Calculated properties

Within r2SCAN+rVV10, HfSnO$_{4}$ (#123) is found to have a computed bandgap of 1.40 eV. GaAl$_{2}$P$_{3}$ (#156) was studied in HSE06, where its computed bandgap equals 2.19 eV. SbScSe2Te (R3m) (on the lattice of SbGaSe2Te) was studied in LDA, where its computed bandgap equals 0.35 eV. Ba$_{2}$ZnMoO$_{6}$ (#225) was studied in PBE, where its computed bandgap equals 2.24 eV. BaSnO$_{2}$ (#99) was studied in GW (G0W0 from PBE), where its computed bandgap equals 1.69 eV. Within rVV10, a sheet of NbOBrI (+1.5% biaxial strain in its plane) is found to have a computed bandgap of 0.88 eV. Ta3VO10 (Pm) was studied in revPBE, where its computed bandgap equals 1.09 eV. CdPbO$_{2}$ (#99) (pressurized to 3 GPa) was studied in rev-vdW-DF2, where its computed bandgap equals 1.27 eV.